DFT results

- gas-phase ion-pair formation e⁻ + SiH2Et2 → SiH2Et⁻ + C2H5⁺ + e⁻: r2SCAN-D4//ωB97X-D3(BJ) (remark: not checked against measurements) thermodynamic threshold (T = 0 K) 10.51 eV
- michenerite (BiPdTe), r2SCAN-relaxed structure: r²SCAN (remark: without dispersion, so weakly bound layers or chains may lie too far apart) ρ₀λ figure of merit in the constant-mean-free-path approximation 21.6 ×10⁻¹⁶ Ω m²
- gas-phase dissociative electron attachment e⁻ + CF3CHFCHF2 → CHF2CHF⁻ (as loosely held pieces) + CF3, parent molecule: 1,1,1,2,3,3-hexafluoropropane: CCSD(T)//ωB97X-D3(BJ) (remark: not checked against measurements) thermodynamic threshold (T = 0 K) 2.16 eV
- Ge-monolayer-covered Si(001)-(2×1), H-terminated except at the reaction site, reaction B2H6(g) → BH3* + BH3(g) (dissociative adsorption) at the two atoms of one dimer (bare Ge and bare Ge), 2.36 nm² surface cell: r2SCAN+rVV10 (remark: this method missed its lab check on barriers; the products lie above the transition state; the saddle covers only part of the step) activation barrier relative to the adsorbed state 0.44 eV, transition state energy with respect to the isolated reactants 0.10 eV, Ea,overall incl. desorption (largest energy increase from any state to a later one) 0.86 eV